When the bimolecular gas-phase exchange BCl3 + AlI3 → BCl2I + AlClI2 is calculated with r²SCAN-D4//ωB97X-D3(BJ) (remark: not checked against measurements), the ΔH_TS (298 K, singlet, step 1 of 2, vs. separated reactants) is -11.8 kJ/mol. When F2 on clean monoclinic ZrO2(-111) (coverage 0.75 per nm², reacted: split into 2 × F (on Zr), 1 F-F bond opened) is calculated with r²SCAN+rVV10, the d_min(F_ads-Zr_surf) is 2.15 Å. We ran r²SCAN-D4//ωB97X-D3(BJ) on the gas-phase dissociative ionization e⁻ + TeCl(SH) → TeCl + SH⁺ + 2 e⁻ (remark: not checked against measurements) and found that its thermochemical threshold at 0 K is 12.60 eV. When the band of the bend of OH bonded to two Hf (the highest in wavenumber of 4 such; one mode per cell) at the reacting site after the step O-H* + SiMe3(NMe2) → O-SiMe3* + HNMe2 on hydroxylated (-111) face of monoclinic-phase HfO2 with singly coordinated OH at 2.3 nm⁻² and bridging OH at 2.3 nm⁻² (cell area 1.3 nm²) is calculated with r²SCAN+rVV10 (remark: not checked against measurements; the product may have lower forms), the infrared band strength per cell for out-of-plane polarisation is 1.8 km/mol.